ordered Cd0.5Zn0.5S (space group No. 160); PET-MAD-S 1.6+D3(BJ) (machine-learned potential); lowest optical phonon frequency at Γ (imaginary shown as negative) 30.73 cm^-1
BiRuO3 (space group R3m); MACE-MPA-0 (machine-learned potential); lowest optical phonon frequency at Γ (imaginary shown as negative) 80.36 cm^-1
Al2NP (space group No. 187); PBE+D3(BJ); lowest optical phonon frequency at Γ (imaginary shown as negative) -308.5 cm^-1
lonsdaleite (C); MACE-MPA-0 (machine-learned potential); lowest optical phonon frequency at Γ (imaginary shown as negative) 565.0 cm^-1
ordered Zr0.5Ti0.5C (space group No. 59); PET-OMat-S (machine-learned potential); lowest optical phonon frequency at Γ (imaginary shown as negative) 186.1 cm^-1
InBN2 (space group No. 160); PBEsol; lowest optical phonon frequency at Γ (imaginary shown as negative) 159.1 cm^-1
barium lead zirconium oxide (BaPbZr2O6) (space group No. 8); SevenNet-l3i5 (machine-learned potential); lowest optical phonon frequency at Γ (imaginary shown as negative) -36.31 cm^-1
CuPt-ordered Ga0.5Al0.5As; LDA; lowest optical phonon frequency at Γ (imaginary shown as negative) 63.92 cm^-1
L10 NiFe (space group No. 123), +3.6% shear deformation between [110] and [001]; EAM (force field); lowest optical phonon frequency at Γ (imaginary shown as negative) 332.2 cm^-1
iridium platinum silicide (IrPtSi2) (space group No. 31); PET-OMAD-S (machine-learned potential); lowest optical phonon frequency at Γ (imaginary shown as negative) 58.77 cm^-1
SiGe (space group R3m), +1.6% biaxial strain in the (0001) plane; PBE; lowest optical phonon frequency at Γ (imaginary shown as negative) 91.81 cm^-1
ordered Ga0.8Al0.2P0.4Sb0.6 (space group No. 160); PET-OMat-S (machine-learned potential); lowest optical phonon frequency at Γ (imaginary shown as negative) 35.50 cm^-1